crystal & case & theory & remark & result \\
\hline
a-SiO2 surface at a coverage of 4.1 F nm⁻² & etch step (*O)SiF3 + ClF3(g) → *OClF2 + SiF4(g) (ClF3 breaking the last Si-O back bond; once the site has reacted with 1 HF), initial d(Si-F) = 1.56, 1.57, 1.57 Å and d(Si-O) = 1.61 Å at the reacting Si, 1.61 Å bond broken, cell area 1.45 nm² & HSE06-D3(BJ)//r2SCAN+rVV10 & one edge is a state of the slab's back; one patch of a glass that a learned potential made; one site of one small amorphous model; the surface is metastable, as it has a lower form & calculated E_gap (thin slab, incl. surface states, before reaction) 7.63 eV; highest occupied level of the slab relative to the vacuum level before reaction -9.85 eV; E_LUMO − E_vac of the slab before reaction -2.22 eV; calculated gap between the highest occupied and lowest unoccupied levels of the thin slab at the TS, including surface states 4.16 eV \\
Si(111) with a monolayer of H (one on each outermost Si atom) & etch step (*Si)GeH2F + H(g) → *Si• + GeH3F(g) (H• breaking the last Ge-Si back bond, from the Ge side), 1.15 nm² supercell & HSE06-D3(BJ)//r2SCAN+rVV10 & its k-points omit Γ, so the gap may be too wide & calculated E_gap (thin slab, incl. surface states, before reaction) 1.85 eV; highest occupied level of the slab relative to the vacuum level before reaction -5.49 eV; E_LUMO − E_vac of the slab before reaction -3.63 eV; calculated thin-slab band gap including surface states after the reaction step and removal of any gaseous product 1.51 eV; highest occupied energy level of the slab relative to vacuum after the reaction step and removal of any gaseous product -5.30 eV; E_LUMO − E_vac of the slab (after the step, any gaseous product desorbed) -3.79 eV \\
Ge(100)-(2×1), with one Br on each dimer atom & etch step (*Ge)2GeBr2 → the surface without it + GeBr2(g) (GeBr2 leaving; once the site has reacted with 1 Br2), 1.28 nm² cell & HSE06-D3(BJ)//r2SCAN+rVV10 & includes the strain of a crowded layer; its k-points omit Γ, so the gap may be too wide & calculated E_gap (thin slab, incl. surface states, before reaction) 1.42 eV; highest occupied level of the slab relative to the vacuum level before reaction -6.19 eV; E_LUMO − E_vac of the slab before reaction -4.78 eV; calculated thin-slab band gap including surface states after the reaction step and removal of any gaseous product 0.70 eV; highest occupied energy level of the slab relative to vacuum after the reaction step and removal of any gaseous product -6.39 eV; E_LUMO − E_vac of the slab (after the step, any gaseous product desorbed) -5.69 eV \\
H-covered diamond(111) & neutral Sn atom on C's site, 0.88 nm² surface cell & HSE06-D3(BJ)//r2SCAN+rVV10 & includes a rearrangement of the surface; its k-points omit Γ, so the gap may be too wide & calculated gap of the thin slab with its surface states (with Sn in the eighth atomic layer) 2.89 eV; highest occupied level of the slab (with Sn in the eighth atomic layer, relative to vacuum) -3.59 eV; lowest unoccupied level of the slab (with Sn in the eighth atomic layer, relative to vacuum) -0.69 eV \\
amorphous Si2N2O with 1.7 NH2, 3.4 OH and 3.4 NH per nm² & etch step (*NH)2(*O)Si(OH) + HCl(g) → (*NH)2(*O)SiCl + H2O(g) (HCl replacing OH), at the Si that starts bonded to O at 1.62, O at 1.66, N at 1.70 and N at 1.73 Å, whose 1.62 Å bond breaks, 1.18 nm² cell & HSE06-D3(BJ)//r2SCAN+rVV10 & one patch of a glass that a learned potential made; one site of one small amorphous model; the surface is metastable, as it has a lower form & calculated E_gap (thin slab, incl. surface states, before reaction) 5.19 eV; highest occupied level of the slab relative to the vacuum level before reaction -6.25 eV; E_LUMO − E_vac of the slab before reaction -1.06 eV; calculated gap between the highest occupied and lowest unoccupied levels of the thin slab at the TS, including surface states 4.96 eV \\
amorphous Si3N4 with 4.3 NH2 and 4.3 NH per nm² & etch step (*N)3SiF + HF(g) → (*N)2SiF2 + *NH (HF breaking the Si-N back bond), at the Si that starts bonded to F at 1.61, N at 1.74, N at 1.74 and N at 1.75 Å, whose 1.75 Å bond breaks, 1.16 nm² cell & HSE06-D3(BJ)//r2SCAN+rVV10 & its edge-sharing tetrahedra may be unusually reactive; one patch of a glass that a learned potential made; one site of one small amorphous model; the surface is metastable, as it has a lower form & calculated thin-slab energy gap with the products still on the surface, taking surface states into account 4.63 eV \\
(001)-oriented Si with an otherwise H-saturated 2×1 surface reconstruction & reaction SnCl2(g) → SnCl2* (addition to dangling bonds; the Sn atom bridges the two sites) at the two atoms of one dimer (bare Ge and bare Ge), 2.36 nm² surface cell & HSE06-D3(BJ)//r2SCAN+rVV10 & its k-points omit Γ, so the gap may be too wide & calculated energy gap of the unreacted thin slab including surface states 1.64 eV; highest occupied level of the slab relative to the vacuum level before the reaction -5.48 eV; vacuum-referenced LUMO level of the slab prior to the reaction -3.84 eV; calculated E_LUMO − E_HOMO of the thin slab with the products on the surface (surface states counted) 2.32 eV \\
clean Si(001)-2×1, strained by −3.0% in its plane & neutral C atom on Si's site, 2.22 nm² surface cell & r2SCAN+rVV10 & its k-points omit Γ, so the gap may be too wide & calculated gap of the thin slab with its surface states (with C in the fourth atomic layer (under a dimer row)) 0.65 eV; calculated gap of the thin slab with its surface states (with C in the sixth atomic layer) 0.68 eV \\